Calculated properties

We ran r²SCAN on rhombohedral Mg₃Sc₂Al₈Te₈S₁₀ in R-3m and found that its magnetization M is 0.00 μB per atom.
When monoclinic Ba₄Cu₅Ag in C2/m is calculated with r²SCAN, the bulk modulus B is 20 GPa.
We ran r²SCAN on monoclinic Ca₂GaTaO₆ in P2₁/c and found that its mean atomic volume is 11.5 A^3/atom.
We ran r²SCAN+rVV10 on hexagonal TlTbS₂ in P6₃/mmc (remark: 4f moments left out) and found that its magnetization M is 0.00 μB per atom.
When Cs6C32Te9 in Imm2 is calculated with r²SCAN+rVV10, the magnetization M is 0.00 μB per atom.
We ran RPBE on a (1 0 0)-oriented orthorhombic Mo₃N surface in Amm2 (slab: large) and found that its DFT-RPBE adsorption energy E_ads of H is -0.52 eV, its DFT-RPBE adsorption energy E_ads of N is -0.45 eV and its difference in energy of adsorption (H minus N) at the GGA-RPBE level is -0.08 eV.
When triclinic PbBi₃₀TcSe₄₀S₈ in P1 is calculated with HSE, the calculated electronic band gap is 0.74 eV.
We ran r²SCAN+rVV10 on monoclinic Ba₅Bi₂Te₂ in P2₁/c and found that its shear modulus μ is 14 GPa and its tensile modulus is 35 GPa.